When VCdO3 in Cmmm, #65 is calculated with LDA, the computed band gap is 0.00 eV.